{"formula": "AlPN2", "case": "sheet, +1.6% biaxial strain in its plane", "xc": "r2SCAN", "electron affinity [eV]": 4.33}
{"formula": "Y₂Te₃", "case": "two-dimensional crystal", "xc": "PBE", "electron affinity [eV]": 4.59}
{"formula": "Sb₂OS₂", "case": "two-dimensional crystal, in-plane uniaxial ε = +4.8%, ⊥ shortest lattice translation", "xc": "HSE06", "electron affinity [eV]": 3.11}
{"formula": "GeBi₂Te₄", "case": "two-dimensional crystal, +1% uniaxial strain along the shortest lattice vector", "xc": "PW91", "electron affinity [eV]": 4.25}
{"formula": "Bi₄SeTe₅", "case": "two-dimensional crystal, in-plane uniaxial ε = +2.4%, ⊥ shortest lattice translation", "xc": "HSE06@PBE", "electron affinity [eV]": 4.45}
{"formula": "HgCl2", "case": "sheet", "xc": "LDA", "electron affinity [eV]": 5.27}
{"formula": "Si₂AsP", "case": "two-dimensional crystal, biaxially strained in plane by +1%", "xc": "PBE", "remark": "doubtful", "electron affinity [eV]": 3.93}
{"formula": "Hf₄P₂Se₃SCl₂", "case": "two-dimensional crystal", "xc": "PBE", "remark": "doubtful", "electron affinity [eV]": 5.00}
{"formula": "BiSbSe2Te", "case": "sheet, +1% uniaxial strain along a shortest lattice vector", "xc": "PBEsol", "electron affinity [eV]": 4.82}
{"formula": "SnSe", "case": "two-dimensional crystal, biaxially strained in plane by +1%", "xc": "PBEsol", "remark": "doubtful: the k-points may have missed a band edge, or a crossing of bands", "electron affinity [eV]": 3.54}
{"formula": "GeBiSbS₄", "case": "two-dimensional crystal", "xc": "r2SCAN", "remark": "doubtful", "electron affinity [eV]": 6.03}
{"formula": "MoSSe", "case": "two-dimensional crystal, biaxially strained in plane by +1%", "xc": "r2SCAN", "remark": "doubtful", "electron affinity [eV]": 4.04}
{"formula": "Mg2GeBr6", "case": "sheet, on the lattice of Mg2SnBr6", "xc": "PBEsol", "electron affinity [eV]": 3.56}
{"formula": "WMoTe₄", "case": "two-dimensional crystal", "xc": "HSE06@PBE", "electron affinity [eV]": 3.20}
{"formula": "Ga2TeSe", "case": "sheet, +2% uniaxial strain along a shortest lattice vector", "xc": "HSE06@PBE", "remark": "doubtful", "electron affinity [eV]": 4.24}
{"formula": "MoO₃", "case": "two-dimensional crystal, in-plane uniaxial ε = -0.5%, ⊥ shortest lattice translation", "xc": "r2SCAN", "electron affinity [eV]": 6.75}